Relaxed structures from a DFT study of these cases:
- an N vacancy with added H near the interface of Si3N4 on Si(001)
- an N vacancy near the interface of Si3N4 on Si(001)

They can include metastable forms and reference structures, such as a clean host or a free molecule. Learned potentials proposed many of the starting structures, and made any amorphous part.

A periodic cell (H19N71Si163), relaxed in r2SCAN:
253
Lattice="11.5491 0 0 0 11.5491 0 0.5542 0.4135 28.1478" pbc="T T T"
N 6.845 3.518 0.02
Si 6.548 8.94 0.028
N 11.386 4.999 0.075
N 6.543 10.63 0.105
H 0.086 5.967 0.236
N 4.024 3.926 0.463
N 4.15 0.211 0.554
Si 9.706 0.444 0.789
Si 9.914 4.535 0.975
Si 9.709 8.456 0.961
Si 2.467 3.445 1.138
Si 5.629 3.792 1.209
Si 2.543 11.51 1.223
Si 2.812 7.719 1.331
Si 5.639 11.409 1.397
Si 5.207 7.829 1.544
Si 9.963 2.354 2.216
Si 2.123 5.658 2.347
Si 9.766 6.376 2.369
Si 5.883 5.803 2.507
Si 9.63 10.194 2.479
Si 5.987 1.911 2.573
Si 2.166 9.635 2.577
Si 2.265 1.794 2.702
Si 5.719 9.678 2.923
Si 8.032 2.158 3.727
Si 0.183 6.055 3.701
Si 0.201 2.144 3.788
Si 7.873 6.048 3.773
Si 0.101 9.883 3.768
Si 3.968 5.772 3.893
Si 7.827 9.848 3.955
Si 4.146 1.929 4.057
Si 3.847 9.737 4.221
Si 0.189 4.108 5.111
Si 7.935 4.078 5.122
Si 0.174 7.927 5.144
Si 0.172 0.223 5.199
Si 7.9 0.269 5.233
Si 7.859 7.888 5.247
Si 4.056 3.928 5.308
Si 3.961 7.705 5.327
Si 4.015 0.123 5.502
Si 9.838 4.063 6.522
Si 9.819 0.185 6.609
Si 2.071 4.036 6.569
Si 6.03 4.037 6.574
Si 5.944 7.848 6.618
Si 2.03 7.854 6.619
Si 9.819 7.866 6.56
Si 2.022 0.207 6.696
Si 6.023 0.191 6.7
Si 9.829 2.158 7.927
Si 9.831 5.955 7.943
Si 2.052 2.16 7.995
Si 5.995 2.155 7.997
Si 2.068 5.939 7.966
Si 5.987 5.94 7.978
Si 2.081 9.774 7.986
Si 5.994 9.766 8.003
Si 9.825 9.776 7.962
Si 4.022 2.167 9.308
Si 7.934 2.162 9.333
Si 11.729 5.943 9.349
Si 4.022 5.969 9.298
Si 7.916 5.959 9.331
Si 4.03 9.786 9.324
Si 11.704 2.163 9.365
Si 0.184 9.757 9.369
Si 7.919 9.755 9.369
Si 4.03 0.201 10.614
Si 7.935 0.206 10.635
Si 11.737 0.189 10.646
Si 4.018 4.085 10.695
Si 7.918 4.078 10.737
Si 4.032 7.857 10.718
Si 11.741 4.077 10.76
Si 7.918 7.829 10.765
Si 11.751 7.827 10.764
Si 5.976 0.228 11.923
Si 2.118 0.225 11.986
Si 5.943 4.101 12.047
Si 9.844 11.711 12.02
Si 2.135 4.102 12.12
Si 9.836 4.095 12.127
Si 2.135 7.843 12.149
Si 5.951 7.839 12.099
Si 9.843 7.802 12.155
Si 5.923 2.134 13.301
Si 9.884 2.105 13.338
Si 6.014 9.876 13.277
Si 2.167 2.13 13.383
Si 9.833 9.788 13.396
Si 2.089 9.873 13.355
Si 2.166 5.944 13.64
Si 5.929 5.932 13.56
Si 9.858 5.929 13.649
Si 7.888 2.043 14.524
Si 4.081 9.998 14.565
Si 11.807 2.116 14.722
Si 7.884 9.74 14.697
Si 4.071 2.191 14.776
Si 11.742 9.813 14.768
Si 7.845 5.876 14.94
Si 11.817 5.94 15.079
Si 4.083 5.958 15.109
Si 7.88 11.741 15.909
Si 4.137 8.231 16.008
Si 4.073 0.265 16.093
Si 7.907 3.763 16.064
Si 11.661 11.779 16.087
Si 7.787 7.883 16.19
Si 11.833 3.847 16.334
Si 11.846 8.01 16.301
Si 4.105 3.831 16.511
H 9.603 9.83 17.107
Si 9.679 0.702 17.311
Si 9.79 3.174 17.325
Si 9.757 8.348 17.339
Si 2.358 8.646 17.427
Si 2.078 11.712 17.367
Si 6.072 11.713 17.378
Si 5.915 8.551 17.5
Si 6.208 3.236 17.625
Si 2.12 3.485 17.926
N 6.132 10.162 18.182
N 2.193 10.236 18.293
N 6.29 1.567 18.439
N 1.953 1.624 18.597
N 2.69 7.401 18.556
H 11.77 5.294 18.733
N 5.602 7.449 18.799
N 9.624 3.98 18.904
N 6.607 4.344 18.938
H 6.884 10.125 18.883
H 6.371 6.818 19.003
H 2.844 1.548 19.114
N 4.065 5.127 19.412
Si 4.113 6.845 19.412
N 11.197 9.98 19.427
Si 9.953 11.162 19.411
Si 1.085 7.357 19.472
Si 10.056 8.621 19.63
Si 8.116 4.082 19.707
Si 11.076 4.475 19.737
Si 1.291 10.152 19.816
N 10.692 0.987 20.136
Si 0.778 1.447 20.11
N 8.843 10.078 20.138
Si 6.387 1.686 20.204
H 10.055 1.775 20.194
Si 5.35 4.304 20.181
Si 2.5 4.742 20.157
N 0.531 3.149 20.474
N 5.041 2.688 20.648
N 1.673 6.199 20.622
N 1.619 8.715 20.574
N 7.756 2.634 20.651
N 1.588 11.583 20.826
H 6.167 8.741 20.923
N 9.284 7.764 20.992
H 3.917 9.997 20.977
N 8.318 5.066 21.112
N 4.075 7.128 21.185
N 10.849 5.134 21.326
N 5.976 0.569 21.491
Si 2.466 7.586 21.47
H 6.497 5.743 21.646
Si 8.372 9.226 21.557
N 5.745 5.065 21.684
Si 9.505 6.185 21.72
N 6.635 9.242 21.679
N 3.081 4.358 21.784
N 3.989 10.387 21.914
Si 8.282 3.592 22.003
Si 11.244 3.557 21.985
Si 4.88 1.801 22.143
Si 4.248 5.685 22.202
Si 2.661 11.465 22.245
N 9.798 2.79 22.329
Si 5.704 10.571 22.265
N 3.172 1.57 22.362
H 11.575 8.731 22.479
Si 2.51 3.106 22.819
H 11.033 11.487 22.789
N 0.813 3.008 23.13
N 2.368 7.999 23.072
N 11.274 7.952 23.053
N 8.945 9.532 23.225
N 9.236 6.429 23.447
N 8.008 3.784 23.712
N 8.223 0.932 23.829
N 5.437 2.036 23.8
Si 9.787 8.085 23.834
N 2.08 10.805 23.788
N 10.883 11.498 23.797
Si 9.127 2.39 23.859
N 4.191 5.927 23.912
Si 1.067 7.399 23.93
N 6.05 10.817 23.98
N 1.319 5.755 24.086
H 4.444 7.903 24.19
Si 2.657 9.196 24.248
Si 9.214 11.06 24.161
Si 6.588 0.876 24.422
N 3.054 3.516 24.369
H 0.571 5.247 24.55
Si 8.376 5.305 24.492
N 4.293 8.799 24.645
Si 2.8 5.194 24.741
Si 11.993 2.722 24.784
Si 0.79 11.511 24.76
N 7.018 6.264 24.896
N 10.29 2.487 25.032
Si 5.465 5.625 25.016
Si 4.451 2.784 25.057
N 1.397 8.413 25.306
Si 5.54 9.754 25.252
N 1.296 1.464 25.493
N 10.089 8.387 25.555
N 5.213 4.124 25.79
N 8.799 10.826 25.842
N 11.951 4.048 25.871
N 9.116 4.854 26.011
N 11.883 10.698 26.14
N 6.572 0.998 26.168
Si 10.31 3.686 26.226
N 3.916 1.708 26.293
N 6.974 8.821 26.271
Si 11.661 9.02 26.25
Si 8.81 9.214 26.348
Si 6.752 7.056 26.443
N 2.793 5.327 26.481
N 4.74 10.559 26.496
N 5.17 6.51 26.571
Si 2.297 1.696 26.916
Si 5.032 0.613 26.979
H 4.014 10.025 26.954
Si 7.995 11.927 27.015
Si 1.403 4.547 27.143
Si 4.421 5.052 27.069
H 10.28 3.228 27.613
Si 8.578 5.062 27.675
N 7.787 6.564 27.68
Si 11.991 11.058 27.817
N 9.028 1.314 27.89
N 2.051 3.159 27.923
H 2.982 8.319 28.049
N 11.598 9.231 28.021
N 2.03 11.868 27.98
H 7.734 2.962 28.114
H 8.374 7.296 28.068
N 8.832 8.993 28.06

A periodic cell (H19N71Si163, charge +2), relaxed in HSE06:
253
Lattice="11.5491 0 0 0 11.5491 0 0.5542 0.4135 28.1478" pbc="T T T"
N 6.825 3.525 0.005
N 11.366 5.011 0.059
Si 6.55 8.947 0.066
N 6.529 10.636 0.105
H 0.047 5.984 0.214
N 4.016 3.954 0.429
N 4.145 0.241 0.555
Si 9.69 0.458 0.805
Si 9.903 4.541 0.971
Si 9.704 8.463 0.981
Si 2.462 3.486 1.132
Si 5.614 3.805 1.197
Si 2.541 11.537 1.237
Si 2.812 7.735 1.351
Si 5.629 11.423 1.405
Si 5.202 7.829 1.57
Si 9.956 2.363 2.222
Si 2.121 5.67 2.35
Si 9.766 6.375 2.372
Si 5.881 5.799 2.513
Si 9.625 10.205 2.488
Si 5.979 1.926 2.571
Si 2.17 9.654 2.587
Si 2.266 1.824 2.697
Si 5.715 9.689 2.93
Si 8.026 2.16 3.727
Si 0.182 6.05 3.705
Si 0.2 2.147 3.788
Si 7.873 6.042 3.778
Si 0.102 9.885 3.771
Si 3.966 5.768 3.894
Si 7.824 9.849 3.962
Si 4.143 1.931 4.058
Si 3.845 9.737 4.232
Si 0.19 4.104 5.117
Si 7.936 4.072 5.126
Si 0.176 7.923 5.143
Si 0.173 0.223 5.199
Si 7.899 0.269 5.234
Si 7.859 7.882 5.246
Si 4.055 3.924 5.311
Si 3.962 7.698 5.326
Si 4.016 0.124 5.504
Si 9.839 4.048 6.524
Si 9.82 0.174 6.607
Si 2.072 4.024 6.572
Si 6.031 4.024 6.573
Si 2.033 7.84 6.62
Si 5.945 7.834 6.616
Si 9.822 7.85 6.556
Si 2.022 0.197 6.698
Si 6.025 0.181 6.699
Si 9.832 2.141 7.927
Si 9.832 5.938 7.942
Si 2.055 2.146 7.998
Si 5.997 2.14 7.996
Si 2.073 5.925 7.969
Si 5.989 5.922 7.974
Si 2.087 9.76 7.985
Si 5.999 9.751 7.998
Si 9.829 9.757 7.953
Si 4.027 2.142 9.307
Si 7.936 2.136 9.331
Si 4.029 5.946 9.299
Si 7.915 5.93 9.325
Si 11.731 5.919 9.347
Si 4.04 9.765 9.323
Si 11.705 2.138 9.364
Si 0.187 9.732 9.361
Si 7.925 9.727 9.36
Si 4.045 0.176 10.616
Si 7.949 0.174 10.625
Si 11.742 0.159 10.639
Si 7.922 4.047 10.733
Si 4.027 4.056 10.694
Si 4.043 7.833 10.716
Si 11.743 4.049 10.756
Si 7.915 7.796 10.755
Si 11.752 7.802 10.756
Si 5.999 0.187 11.92
Si 2.124 0.183 11.975
Si 5.952 4.059 12.049
Si 9.851 11.68 12.016
Si 2.14 4.061 12.111
Si 9.838 4.057 12.122
Si 2.142 7.811 12.133
Si 5.959 7.807 12.107
Si 9.837 7.76 12.136
Si 5.973 2.086 13.299
Si 9.904 2.071 13.342
Si 2.092 9.83 13.346
Si 6.018 9.843 13.291
Si 2.167 2.082 13.37
Si 9.815 9.742 13.37
Si 2.171 5.908 13.615
Si 5.942 5.887 13.561
Si 9.859 5.891 13.636
Si 7.927 2.021 14.556
Si 4.079 9.947 14.572
Si 4.097 2.049 14.721
Si 11.821 2.062 14.73
Si 7.891 9.736 14.711
Si 11.72 9.768 14.724
Si 7.858 5.843 14.945
Si 11.826 5.881 15.048
Si 4.078 5.88 15.09
Si 4.133 8.162 16.003
Si 7.899 11.728 15.955
Si 7.99 3.746 16.103
Si 4.037 11.736 16.132
Si 11.66 11.698 16.061
Si 7.779 7.862 16.181
Si 11.832 7.959 16.245
Si 0.372 3.811 16.327
Si 4.134 3.663 16.425
H 9.642 9.825 17.156
Si 9.718 0.708 17.343
Si 9.746 8.33 17.324
Si 9.906 3.21 17.369
Si 2.326 8.617 17.387
Si 2.015 11.655 17.41
Si 6.054 11.685 17.379
Si 5.912 8.531 17.498
Si 6.265 3.183 17.617
Si 2.163 3.096 17.881
N 6.112 10.135 18.199
N 2.102 10.143 18.307
H 4.127 4.87 18.354
N 1.734 1.473 18.515
N 6.285 1.54 18.458
N 2.771 7.411 18.567
N 9.812 4.141 18.936
N 6.652 4.337 18.938
N 5.631 7.45 18.857
H 11.592 7.591 18.939
H 6.898 10.105 18.859
H 6.406 6.828 19.057
N 4.054 5.1 19.35
Si 4.133 6.887 19.422
Si 1.347 7.214 19.515
N 11.1 9.905 19.525
Si 9.94 11.194 19.463
N 1.147 5.52 19.566
Si 9.801 8.726 19.634
Si 8.217 4.108 19.683
Si 1.205 10.057 19.811
Si 2.387 4.331 19.936
Si 11.267 4.577 19.856
Si 0.811 1.391 20.009
N 10.709 0.961 20.231
Si 6.403 1.678 20.194
Si 5.438 4.299 20.208
N 8.747 10.112 20.171
H 10.082 1.754 20.301
N 0.62 3.12 20.483
N 7.807 2.626 20.604
N 1.627 8.597 20.6
N 5.118 2.72 20.724
H 4.017 10.444 20.745
H 6.248 8.814 20.834
N 1.546 11.482 20.824
N 9.266 7.773 21.01
N 8.327 5.065 21.12
N 3.822 7.107 21.119
N 5.866 0.495 21.448
N 10.88 5.127 21.446
N 2.941 4.383 21.634
N 5.618 5.218 21.614
Si 2.975 8.487 21.626
Si 8.371 9.228 21.632
H 6.382 5.871 21.687
N 6.624 9.189 21.705
N 3.874 10.172 21.727
Si 9.507 6.184 21.764
Si 11.248 3.501 22.002
Si 8.316 3.577 21.984
Si 4.871 1.774 22.153
Si 4.063 5.697 22.153
Si 2.555 11.472 22.241
N 3.158 1.545 22.286
N 9.801 2.746 22.32
Si 5.73 10.523 22.289
H 11.545 8.748 22.424
Si 2.479 3.099 22.749
H 11.012 11.588 22.814
N 11.305 7.992 23.049
N 0.813 2.973 23.134
N 2.453 8.233 23.145
N 8.958 9.542 23.252
N 9.241 6.458 23.467
N 8.02 3.793 23.679
N 8.216 0.933 23.832
N 5.421 2.005 23.79
N 2.111 10.874 23.834
N 10.885 11.527 23.821
Si 9.124 2.393 23.867
N 4.137 5.956 23.853
Si 1.143 7.489 23.877
Si 9.823 8.098 23.86
N 1.379 5.831 23.983
N 6.036 10.801 23.974
Si 9.225 11.077 24.194
N 3.076 3.528 24.267
H 0.565 5.338 24.333
H 4.385 7.916 24.326
Si 6.585 0.873 24.436
Si 8.361 5.316 24.491
Si 2.66 9.297 24.454
Si 2.784 5.191 24.717
N 4.306 8.845 24.724
Si 11.991 2.755 24.796
Si 0.781 11.566 24.796
N 6.992 6.272 24.854
N 10.291 2.528 25.026
Si 4.435 2.789 25.032
Si 5.43 5.653 24.962
N 1.392 8.43 25.339
Si 5.583 9.765 25.32
N 1.286 1.509 25.522
N 10.095 8.415 25.567
N 5.183 4.15 25.726
N 11.952 4.121 25.818
N 8.784 10.833 25.853
N 9.094 4.872 26.002
N 6.565 1.006 26.164
Si 10.317 3.739 26.215
N 11.899 10.718 26.153
N 3.905 1.742 26.287
N 6.967 8.832 26.265
Si 11.647 9.045 26.281
N 2.783 5.325 26.441
Si 6.73 7.061 26.414
Si 8.801 9.224 26.367
N 5.141 6.526 26.508
N 4.73 10.604 26.5
Si 2.292 1.728 26.945
Si 5.023 0.653 26.992
Si 4.411 5.062 27.034
H 4.087 10.039 27.037
Si 7.988 11.939 27.035
Si 1.388 4.572 27.128
H 10.314 3.248 27.594
Si 8.555 5.071 27.674
N 7.757 6.572 27.65
Si 11.984 11.087 27.84
N 9.026 1.329 27.889
N 2.039 3.195 27.917
N 11.582 9.261 28.03
N 2.024 11.897 27.994
H 7.729 2.976 28.119
H 8.331 7.306 28.051
H 2.997 8.334 28.065
N 8.823 8.989 28.067

A periodic cell (H19N71Si163, charge +1, net moment 1 μB), relaxed in HSE06:
253
Lattice="11.5491 0 0 0 11.5491 0 0.5542 0.4135 28.1478" pbc="T T T"
N 6.842 3.532 0.019
N 11.382 5.019 0.075
Si 6.565 8.951 0.054
N 6.547 10.639 0.116
H 0.057 5.994 0.228
N 4.028 3.958 0.447
N 4.156 0.239 0.568
Si 9.702 0.464 0.803
Si 9.915 4.545 0.975
Si 9.719 8.473 0.972
Si 2.472 3.487 1.136
Si 5.626 3.807 1.206
Si 2.548 11.538 1.238
Si 2.819 7.735 1.345
Si 5.64 11.42 1.411
Si 5.213 7.833 1.561
Si 9.962 2.367 2.223
Si 2.124 5.671 2.346
Si 9.772 6.383 2.37
Si 5.886 5.804 2.513
Si 9.632 10.209 2.485
Si 5.985 1.924 2.574
Si 2.172 9.652 2.581
Si 2.268 1.824 2.697
Si 5.718 9.684 2.932
Si 8.031 2.159 3.726
Si 0.185 6.05 3.702
Si 0.201 2.146 3.789
Si 7.877 6.045 3.773
Si 0.104 9.883 3.769
Si 3.966 5.768 3.888
Si 7.828 9.847 3.956
Si 4.144 1.93 4.056
Si 3.843 9.735 4.227
Si 0.186 4.104 5.114
Si 7.933 4.073 5.121
Si 0.173 7.921 5.14
Si 0.17 0.221 5.197
Si 7.896 0.267 5.229
Si 7.857 7.881 5.242
Si 4.049 3.923 5.305
Si 3.953 7.695 5.317
Si 4.008 0.122 5.498
Si 9.833 4.047 6.52
Si 9.814 0.17 6.602
Si 2.066 4.022 6.569
Si 6.023 4.021 6.563
Si 2.027 7.837 6.615
Si 5.934 7.828 6.6
Si 9.816 7.847 6.551
Si 2.016 0.194 6.694
Si 6.017 0.177 6.688
Si 9.82 2.138 7.921
Si 9.82 5.937 7.937
Si 9.816 9.754 7.948
Si 2.045 2.143 7.994
Si 5.984 2.136 7.985
Si 2.061 5.922 7.965
Si 5.973 5.919 7.961
Si 5.979 9.743 7.977
Si 2.076 9.756 7.979
Si 4.016 2.138 9.301
Si 7.918 2.13 9.319
Si 4.018 5.941 9.293
Si 7.895 5.926 9.311
Si 11.718 5.917 9.342
Si 7.898 9.714 9.336
Si 4.028 9.759 9.312
Si 11.693 2.135 9.357
Si 11.723 9.729 9.354
Si 4.029 0.169 10.605
Si 7.91 0.155 10.595
Si 11.725 0.155 10.632
Si 7.893 4.045 10.717
Si 11.724 4.045 10.748
Si 4.012 4.052 10.688
Si 4.028 7.83 10.707
Si 7.883 7.792 10.739
Si 11.733 7.801 10.751
Si 5.976 0.186 11.917
Si 2.112 0.18 11.966
Si 5.932 4.055 12.048
Si 9.808 11.647 11.972
Si 9.806 4.048 12.099
Si 2.123 4.055 12.1
Si 2.128 7.81 12.123
Si 5.936 7.803 12.108
Si 9.803 7.753 12.113
Si 9.827 2.035 13.274
Si 5.931 2.083 13.303
Si 2.078 9.828 13.34
Si 5.995 9.844 13.288
Si 2.157 2.078 13.361
Si 9.788 9.729 13.354
Si 2.159 5.907 13.599
Si 5.909 5.882 13.565
Si 9.816 5.888 13.607
Si 7.889 2.018 14.553
Si 11.743 1.998 14.616
Si 4.06 9.969 14.577
Si 7.871 9.74 14.706
Si 11.696 9.734 14.706
Si 4.069 2.113 14.754
Si 7.83 5.836 14.943
Si 11.788 5.886 14.991
Si 4.048 5.886 15.105
Si 4.128 8.175 15.994
Si 7.873 11.729 15.96
Si 11.627 11.675 16.012
Si 7.935 3.738 16.111
Si 11.776 3.765 16.136
Si 4.015 11.77 16.13
Si 7.769 7.865 16.169
Si 11.83 7.933 16.244
Si 4.084 3.724 16.496
H 9.647 9.795 17.155
Si 9.71 0.692 17.329
Si 9.743 8.299 17.32
Si 9.872 3.198 17.357
Si 2.334 8.601 17.393
Si 1.973 11.654 17.373
Si 6.028 11.707 17.396
Si 5.907 8.537 17.496
Si 1.964 3.055 17.567
Si 6.218 3.225 17.657
N 6.086 10.146 18.201
N 2.083 10.143 18.278
N 1.614 1.493 18.43
N 6.256 1.564 18.475
N 2.803 7.403 18.562
N 5.673 7.436 18.832
N 9.881 4.138 18.912
H 6.404 6.734 18.89
H 6.865 10.111 18.869
N 6.719 4.353 18.953
H 11.615 7.455 18.987
N 4.137 5.105 19.408
Si 4.18 6.819 19.392
Si 9.938 11.152 19.444
Si 1.409 7.147 19.529
N 11.108 9.866 19.512
H 2.799 3.035 19.622
N 1.295 5.424 19.588
Si 9.807 8.691 19.63
Si 8.288 4.096 19.675
Si 1.214 10.041 19.798
Si 11.376 4.511 19.859
Si 0.771 1.388 19.985
Si 2.67 4.426 20.054
N 8.744 10.073 20.146
Si 6.428 1.714 20.211
Si 5.485 4.379 20.223
N 10.684 0.892 20.253
H 10.051 1.676 20.374
N 0.534 3.04 20.52
N 7.873 2.605 20.591
N 1.652 8.583 20.584
H 4.04 10.472 20.738
N 5.203 2.789 20.786
N 1.571 11.492 20.786
H 6.24 8.795 20.86
N 9.284 7.758 21.02
N 8.386 5.045 21.117
N 3.894 7.153 21.116
N 10.936 5.123 21.432
N 5.881 0.522 21.463
Si 3.008 8.5 21.606
Si 8.377 9.215 21.623
N 5.711 5.258 21.679
H 6.453 5.938 21.732
N 6.63 9.201 21.712
N 3.889 10.205 21.72
N 2.999 4.47 21.777
Si 9.559 6.162 21.757
Si 11.257 3.48 22.005
Si 8.339 3.568 21.985
Si 4.897 1.815 22.168
Si 4.147 5.761 22.185
Si 2.571 11.51 22.215
N 3.178 1.584 22.293
Si 5.74 10.544 22.285
N 9.812 2.736 22.353
H 11.559 8.735 22.391
Si 2.503 3.14 22.788
H 11.014 11.61 22.811
N 11.325 8.002 23.045
N 2.47 8.257 23.128
N 0.832 3 23.157
N 8.969 9.545 23.247
N 9.27 6.452 23.464
N 8.032 3.8 23.688
N 5.432 2.022 23.817
Si 9.839 8.099 23.847
N 2.123 10.904 23.817
N 10.893 11.537 23.818
N 8.225 0.943 23.851
Si 9.135 2.405 23.89
N 4.175 6 23.898
Si 1.167 7.508 23.868
N 1.399 5.859 24.021
N 6.046 10.813 23.979
Si 9.234 11.084 24.19
N 3.082 3.545 24.326
H 4.384 7.924 24.347
Si 6.592 0.884 24.445
H 0.586 5.364 24.364
Si 2.672 9.325 24.431
Si 8.383 5.322 24.491
Si 2.813 5.221 24.735
N 4.311 8.862 24.728
Si 12.008 2.774 24.807
Si 0.793 11.584 24.786
N 7.024 6.285 24.879
N 10.306 2.533 25.049
Si 5.46 5.667 24.989
Si 4.452 2.807 25.058
N 1.41 8.461 25.326
Si 5.592 9.777 25.317
N 1.298 1.521 25.532
N 10.112 8.421 25.559
N 11.964 4.135 25.838
N 5.207 4.164 25.756
N 8.802 10.841 25.856
N 9.108 4.877 26.012
N 11.908 10.735 26.147
N 6.578 1.008 26.178
Si 10.332 3.746 26.23
N 3.922 1.75 26.308
N 6.986 8.841 26.274
Si 11.662 9.061 26.267
Si 6.76 7.071 26.433
Si 8.822 9.231 26.362
N 2.803 5.351 26.467
N 5.173 6.537 26.542
N 4.754 10.606 26.515
Si 2.305 1.738 26.948
Si 5.037 0.656 27.003
H 4.084 10.046 27.023
Si 8.001 11.942 27.038
Si 1.407 4.588 27.137
Si 4.429 5.079 27.054
H 10.33 3.258 27.611
Si 8.571 5.076 27.68
N 7.783 6.581 27.674
Si 11.996 11.096 27.833
N 9.034 1.336 27.895
N 2.051 3.204 27.924
N 11.597 9.272 28.022
N 2.034 11.905 27.996
H 7.742 2.981 28.124
H 8.37 7.312 28.064
H 3.002 8.332 28.06
N 8.841 8.997 28.064
